Calculated properties

O vacancy complexed with NH near the m-HfO₂(001)/a-SiO₂ heterointerface, 0.7 Å into the monoclinic HfO2 from interface 1
functional: TASK
remark: one site in one model; shallow levels aren't counted; the passivant doesn't stay bonded at the defect; the defect moves or rebonds away from this site; includes a wider rearrangement of the stack
stable charge q for E_F at the VBM of monoclinic HfO₂: 5 e
stable charge with the Fermi level at the CBM of monoclinic HfO₂: -2 e